* CdInSbTe (Pmn21): r2SCAN+rVV10 E_form -0.34 eV per atom
* calcium bismuth telluride (Ca3Bi2Te6) (R-3m, rhombohedral): r2SCAN+U E_form -1.16 eV per atom
* platinum phosphide (PtP2) (C2/c, monoclinic): DFT-HSE06 E_form -0.74 eV per atom
* Ca5Si2N6 (C2/c, monoclinic): DFT-r2SCAN E_form -1.35 eV per atom
* calcium gold phosphide (CaAuP) (P6_3/mmc, hexagonal): DFT-r2SCAN E_form -1.01 eV per atom
* Fe-Al compound FeAl5 (I4/mcm, tetragonal): DFT-r2SCAN E_form -0.10 eV per atom
* iron oxide (Fe15O16) (P1, triclinic): r2SCAN+U E_form -1.45 eV per atom
* nickel titanium oxide (NiTi2O5) (Cmcm, orthorhombic): DFT-r2SCAN E_form -2.76 eV per atom
* titanium ruthenium oxide (TiRuO4) (Cmmm, orthorhombic): DFT-r2SCAN E_form -2.20 eV per atom
* magnesium cadmium oxide (Mg2CdO3) (P-3m1, trigonal): DFT-r2SCAN E_form -2.35 eV per atom
* L12 Mn3Ge (Pm-3m): DFT-r2SCAN E_form -0.13 eV per atom
* SbTeSe (C2/m): r2SCAN+rVV10 E_form -0.15 eV per atom
* Cu7Ag (Pmmm): DFT-r2SCAN E_form 0.05 eV per atom
* NaMgSb (P4/nmm): DFT-r2SCAN E_form -0.66 eV per atom
* Cu2Ga2Se3S (C2, monoclinic): DFT-r2SCAN E_form -0.60 eV per atom
* Zr-Ni-Ir compound ZrNiIr (Imma, orthorhombic): DFT-r2SCAN E_form -0.67 eV per atom
* FeSi2 (Fm-3m): DFT-r2SCAN E_form -0.08 eV per atom; vs expt.: FeSi2 (beta-lebanite, Cmce): formation enthalpy -81.17 kJ/mol
* MgSc6Si2S14 (P3, trigonal): DFT-r2SCAN E_form -1.67 eV per atom
* hafnium tungsten nitride (HfW3N4) (Pm-3m, cubic): DFT-r2SCAN E_form -0.28 eV per atom
* Mg-Co-Zn compound MgCoZn (Imma, orthorhombic): DFT-r2SCAN E_form -0.09 eV per atom
* thallium barium telluride (Tl2BaTe2) (P-3m1, trigonal): r2SCAN+rVV10 E_form -1.00 eV per atom
* BaB2Se6 (Cmce, orthorhombic): DFT-r2SCAN E_form -0.70 eV per atom
* WMo3 (Fm-3m): DFT-r2SCAN E_form 0.00 eV per atom
* Fe-Co compound Fe4Co5 (I4/mmm, tetragonal): DFT-r2SCAN E_form -0.20 eV per atom